DFT results

When In$_{4}$AlN$_{5}$ in #44 (+2.4% uniaxial strain along [010]) is calculated with SevenNet-l3i5 (machine-learned potential), the volume per atom is 15.0 Å³/atom.

We ran r²SCAN on Cd2SiS4 in I-42m and found that its volume per atom is 24.8 Å³/atom.

We ran GGA-PBEsol on Y$_{2}$Ag$_{3}$Pt$_{3}$P$_{2}$ in #42 and found that its volume per atom is 17.9 Å³/atom.

We ran HSE on Y2SH4 in R-3m and found that its volume per atom is 11.8 Å³/atom.

When Nb2Ru4Mo3 in P-3m1 is calculated with GGA-PBEsol, the volume per atom is 15.1 Å³/atom.

When Ba2LuO3Br in P4/nmm is calculated with MACE-MPA-0+D3(BJ) (machine-learned potential), the volume per atom is 20.9 Å³/atom.

We ran LDA+U on Lu$_{2}$VAsO$_{8}$ in #119 and found that its volume per atom is 12.2 Å³/atom.

When SrAg$_{2}$S$_{2}$ in #164 is calculated with DFT-LDA, the volume per atom is 20.6 Å³/atom.

When AlB$_{3}$N$_{4}$ in #215 (at 8 GPa) is calculated with GFN1-xTB (tight binding), the volume per atom is 7.0 Å³/atom.

When Cd$_{4}$SSe$_{2}$Te in #160 (+1% biaxial strain in the (10-10) plane) is calculated with DFT-LDA, the volume per atom is 28.4 Å³/atom.

We ran MACE-MPA-0 (machine-learned potential) on AgSc2AsSe2 in I-4m2 and found that its volume per atom is 28.7 Å³/atom.

We ran optPBE-vdW on LuH$_{2}$Cl in #166 and found that its volume per atom is 13.8 Å³/atom.